## Mo4Cr5 (I4/mmm), (110) surface, 6.3 Å film
SevenNet-0 (machine-learned potential) results
specific surface energy: 2.6 J/m2